Calculations on near-interfacial V_O in a stack of nitrided SiO2 on the polar basal planes of 4H-SiC (3.9 Å into the amorphous SiO2 from interface 1, the Si face, (0001), of 4H-SiC against nitrided SiO2, at a site bonded to 2 Si) with DFT (r2SCAN) (remark: one site in one model; not converged with the cell's size; the same calculation in HSE06 missed its lab check) yield an effective correlation energy U (charge +1) of -0.77 eV.
Calculations on NO2 adsorbate on the clean (111) surface of copper (coverage 1.14 per nm², intact) with r2SCAN+rVV10 yield a shortest bond from adsorbate O to surface Cu of 1.99 Å and a largest change in N-O bond length on adsorption of 0.058 Å.
Calculations on H2 adsorbed on amorphous SiO2 (4.1 OH per nm²) with Mo(NMe2)4 chemisorbed at a surface O-H site as O-Mo(NMe2)3* after loss of one dimethylamine molecule (1.45 nm² cell) with optB88-vdW//r2SCAN+rVV10 (remark: not checked against measurements; one patch of a glass that a learned potential made; the adsorbed molecule has a nearly broken bond; the slab has a lower form) yield a molecular adsorption energy (negative if bound) of -0.09 eV.
With detailed balance with unit sticking on r2SCAN+rVV10//rev-vdW-DF2, we obtain for the cyclic adsorbate C(CH2)CHCHCHCH on the Si termination of HfSi(210) (lattice constants a > c > b) (remark: the same calculation in rev-vdW-DF2 missed its lab check on binding energies) a log10 of the desorption rate constant in s⁻¹ (200 °C) of -8.7, a log10 of the desorption rate constant in s⁻¹ (300 °C) of -4.0 and a log10 of the desorption rate constant in s⁻¹ (400 °C) of -0.7.
Calculations on the aqueous cleavage of the Si-O bond of Si(OH)3-OSi(OH)3 (a cluster model of SiO2) by water (1 further explicit water, in pure water, associative path) with ωB97M-V/SMD//B3LYP-D4 (remark: this method missed its lab check) yield an electronic energy of the reactant complex relative to the separated reactants of -50.4 kJ/mol, an electronic energy of the first transition state relative to the separated reactants (Si-O forms) of -0.4 kJ/mol, an electronic energy of the intermediate relative to the separated reactants (adduct) of -4.6 kJ/mol, an electronic energy of the second transition state relative to the separated reactants (Si-O breaks and 2 H transfers) of 45.3 kJ/mol and an electronic energy of the product complex relative to the separated reactants of -30.5 kJ/mol.
With transition-state theory on optB88-vdW//r2SCAN+rVV10, we obtain for the reaction TiCl4 → TiCl3* + Cl* at a full inhibitor layer of bis(dimethylamino)dimethylsilane (bound by SiMe2(NMe2)2 → SiC4H12N* + C2H6N*; 1.1 per nm²), less one molecule per cell, on clean (100) surface of TiN (1.78 nm² cell, gas at 10 Pa) (remark: not checked against measurements; its electronic state is in doubt; the product can fall back, so it assumes a further step that takes 1 s; with estimated vibrations) a log10 of the net rate per site in s⁻¹, ignoring competing reactions (150 °C) of -11.0, a log10 of the net rate per site in s⁻¹, ignoring competing reactions (250 °C) of -8.8 and a log10 of the net rate per site in s⁻¹, ignoring competing reactions (350 °C) of -7.2.
Calculations on Si(OH)3-OSiH3 in water (before any attack on the bond shown by the dash) with ωB97M-V/SMD//B3LYP-D4 yield a Si-O Wiberg bond order (bond to the leaving group) of 0.72, an intrinsic atomic orbital charge on the central Si of 1.97 e, an intrinsic atomic orbital charge on the leaving O of -1.03 e, a HOMO energy of -11.136 eV and a LUMO energy (may be a diffuse state) of 0.590 eV.
Calculations on interstitial O in amorphous In-Ga-Zn oxide (In:Ga:Zn = 1:1:4) (at a site where it rests at charge 0 as a peroxide ion, with O bonded to Zn at 2.02 Å, Zn at 2.06 Å, In at 2.62 Å, and O bonded to Zn at 2.03 Å, Zn at 2.05 Å, Zn at 2.10 Å) with HISS (remark: a learned potential made the glass; not checked against measurements, and a related check on crystals missed; a single hole may be bound too weakly; one site in one model) yield a transition level below conduction band (0/-1) of 0.69 eV, a transition level below conduction band (-1/-2) of 1.36 eV, a transition level above valence band (0/-1) of 2.59 eV and a transition level above valence band (-1/-2) of 1.92 eV.
With rev-vdW-DF2//r2SCAN+rVV10, we obtain for the reaction Hf(CH3)3* + F* + CH4(g) → Hf(CH3)4* + HF(g) at a top Hf atom (originally bonded to 6 F) on HfF4(100) (1.52 nm² cell) (remark: not checked against measurements) a reaction energy of the ligand's uptake of 2.94 eV.
Calculations on sodium substituting for gallium (Na_Ga) in zinc-blende gallium(III) arsenide (charge -2, no free-carrier scattering, 1e20 defects/cm³) with PBEsol (partly with r2SCAN force constants) + T-matrix and Boltzmann transport (remark: the same calculation in r2SCAN missed its lab check on dopants that give free carriers; the defect's scattering is probably a little low; rough, as an atom is too loosely held to be harmonic) yield a mean phonon-defect scattering rate (0.5 THz) of 0.48 ns⁻¹, a mean phonon-defect scattering rate (1 THz) of 74 ns⁻¹, a mean phonon-defect scattering rate (1.5 THz) of 73 ns⁻¹, a mean phonon-defect scattering rate (2 THz) of 85 ns⁻¹, a mean phonon-defect scattering rate (3 THz) of 60 ns⁻¹ and a mean phonon-defect scattering rate (4 THz) of 33 ns⁻¹.
With r2SCAN+rVV10, we obtain for the layered hexagonal polymorph of AlN (kept unbuckled) with boron on 8.33% of all metal sites and every other basal plane left dopant-free (stress-free, Al44B4N48 cell) (remark: not checked against measurements) an energy relative to the wurtzite phase of 263.9 meV per formula unit.
Calculations on Pbca-phase Hf0.5Zr0.5O2:Al (Al on 6.25% of cation sites) with compensating vacancies on 1.56% and further uncompensated vacancies on 3.12% of O sites (stress-free, one quasi-random Hf15Zr15Al2O61 cell) with HSE06 on r2SCAN+rVV10 geometries (remark: not checked against measurements) yield a highest filled level relative to the polar Pca21 phase's (aligned at the anions) of 0.16 eV and a lowest empty level relative to the polar Pca21 phase's (aligned at the anions) of 0.08 eV.
With scalar-relativistic r2SCAN, we obtain for an isolated pair of neutral Cu and Zr atoms (lowest electronic state found) a highest occupied orbital energy (0.25 Å apart) of -4.61 eV, a highest occupied orbital energy (0.3 Å apart) of -4.54 eV, a highest occupied orbital energy (0.35 Å apart) of -3.19 eV, a highest occupied orbital energy (0.4 Å apart) of -3.29 eV, a highest occupied orbital energy (0.45 Å apart) of -2.68 eV and a highest occupied orbital energy (0.5 Å apart) of -3.38 eV.
With binary-encounter-Bethe (BEB) theory on Hartree-Fock orbitals with an ωB97M-V threshold, we obtain for gaseous ZrCpH (name: (cyclopentadienyl)hydridozirconium) (remark: not checked against measurements; Hartree-Fock's electronic state may differ from DFT's) a total electron-impact ionization cross section at 50 eV of 16.2 Å², a total electron-impact ionization cross section at 70 eV of 16.7 Å², a total electron-impact ionization cross section at 100 eV of 15.9 Å², a total electron-impact ionization cross section at 200 eV of 12.3 Å², a total electron-impact ionization cross section at 500 eV of 7.12 Å² and a total electron-impact ionization cross section at 1000 eV of 4.29 Å².
With transition-state theory on HSE06-D3(BJ)//r2SCAN+rVV10, we obtain for the reaction O-H* + O-Hf(C5H5)(NMe2)2* → (O)2Hf(C5H5)(NMe2)* + HNMe2 (later ligand exchange; following O-H* + HfCp(NMe2)3 → O-Hf(C5H5)(NMe2)2* + HNMe2; the grafted Hf is bonded to two O of the surface) on hydroxylated m-ZrO2(-111), OH_br density = 4.5 nm⁻² (br = bridging) (1.33 nm² cell) (remark: r2SCAN+rVV10 missed its lab check on barriers) a log10 of the rate constant of crossing the barrier in s⁻¹ (100 °C) of 7.6, a log10 of the rate constant of crossing the barrier in s⁻¹ (200 °C) of 8.6, a log10 of the rate constant of crossing the barrier in s⁻¹ (300 °C) of 9.2 and a log10 of the rate constant of crossing the barrier in s⁻¹ (400 °C) of 9.6.
With r2SCAN on r2SCAN+rVV10 geometries, we obtain for a C atom (in CH3; bonded to 3 H, and to Al and 2 Ni of the surface) of reacted InMe3 (split into C2H6In (on Al and Ni) and CH3 (on Al and Ni)) on bare NiAl (110) substrate (coverage 1.08 per nm²) (remark: other products may be lower) a Bader charge of C (ground state) of -0.65 e, a Bader charge of C (with the core hole, counting its charge) of -1.34 e and an adsorbate's gain of Bader electrons with the core hole (which overstates the charge transfer) of 0.57.